[r2SCAN+rVV10] Wulff shape of non-polar orthorhombic (Pbcn) Hf0.5Zr0.5O2, with water at a chemical potential of -1.5 eV from a free molecule's energy at 0 K, built from the faces (001), (010), (011), (100), (101), (110), (111) (remark: not checked against measurements): area share of the (101) faces = 2 %